Q: What does r²SCAN+D4 give for Pt$_{2}$Te$_{3}$ (P2$_{1}$/m, monoclinic)?
A: The density is 10.88 g/cm³ and the states at Fermi level is 0.38 per eV per atom.

Task: estimate the r2SCAN result for CaH$_{5}$La (P4/mmm, tetragonal).
Answer: density 3.73 g/cm³ and cohesive energy 3.21 eV/atom

Task: estimate the r²SCAN+rVV10 result for hafnium tetrafluoride (I4/mmm, tetragonal).
Answer: density 6.57 g/cm³, energy above competing phases 145 meV/atom and cohesive energy 6.02 eV/atom
When HfF4 (C2/c) is measured, the cohesive energy is 5.97 eV per atom (heats of formation). When HfF4 (monoclinic, C2/c) is measured, the density is 7.1 g/cm³ (298 K).

Q: What does r2SCAN give for Sr2HfTiO6 (P21/c)?
A: The density is 6.46 g/cm³ and the cohesive energy is 6.71 eV/atom.

Task: estimate the r2SCAN result for Rh4B (Cmcm).
Answer: density 11.33 g/cm³, energy above competing phases 64 meV/atom, cohesive energy 5.71 eV/atom and states at Fermi level 1.18 per eV per atom

Task: estimate the r²SCAN+rVV10 result for Li2Mo3N2S4 (Cm).
Answer: density 4.93 g/cm³ and cohesive energy 4.89 eV/atom

Q: What does PBE give for Os$_{2}$V (I4/mmm, tetragonal)?
A: The density is 16.76 g/cm³, the energy above competing phases is 145 meV/atom, the cohesive energy is 7.43 eV/atom and the states at Fermi level is 1.01 per eV per atom.

Q: What does r²SCAN+D4 give for α-titanium nitride iodide (Pmmn, orthorhombic)?
A: The density is 4.96 g/cm³.

Q: What does r²SCAN+U give for Fe$_{2}$O$_{4}$Pb (Ama2, orthorhombic)?
A: The density is 5.84 g/cm³ and the energy above competing phases is 46 meV/atom.

Task: estimate the r2SCAN result for La$_{3}$Sb (Pm$\bar{3}$m, cubic).
Answer: density 7.13 g/cm³, energy above competing phases 87 meV/atom, cohesive energy 4.31 eV/atom and states at Fermi level 1.14 per eV per atom

Q: What does r2SCAN give for Ca4Cu3Zn5 (Pm)?
A: The density is 4.77 g/cm³, the energy above competing phases is 11 meV/atom, the cohesive energy is 2.51 eV/atom and the states at Fermi level is 0.51 per eV per atom.

Task: estimate the r²SCAN+rVV10 result for BaI$_{4}$Mg (I$\bar{4}$2m, tetragonal).
Answer: density 4.25 g/cm³, energy above competing phases 74 meV/atom and cohesive energy 3.23 eV/atom

Q: What does PBE give for manganese dioxide (Pmmn, orthorhombic)?
A: The density is 3.98 g/cm³, the energy above competing phases is 107 meV/atom and the cohesive energy is 4.95 eV/atom.
In experiments on MnO2 (phase not stated), the density is 4.83 g/cm³ (293 K) and the cohesive energy is 4.4881 eV per atom (298 K).

Q: What does r2SCAN give for Th2Zn17-type Co$_{17}$Gd$_{2}$?
A: The density is 9.10 g/cm³, the energy above competing phases is -25 meV/atom, the cohesive energy is 4.71 eV/atom and the states at Fermi level is 0.86 per eV per atom.
Experiment gives Co17Gd2 (R-3m) a density of 8.87 g/cm³ (Th2Zn17 type, single crystal).

Task: estimate the r²SCAN+rVV10 result for AuBiYb (P6$_{3}$mc, hexagonal).
Answer: density 12.66 g/cm³, energy above competing phases 56 meV/atom, cohesive energy 3.61 eV/atom and states at Fermi level 0.25 per eV per atom

Task: estimate the r2SCAN result for tetragonal PdO (P42/mmc) (no spin).
Answer: density 8.13 g/cm³, cohesive energy 4.06 eV/atom and states at Fermi level 0.19 per eV per atom
When PdO (P42/mmc) is measured, the cohesive energy is 741 kJ/mol (heats of formation). When PdO (tetragonal, P42/mmc) is measured, the density is 8.3 g/cm³ (298 K).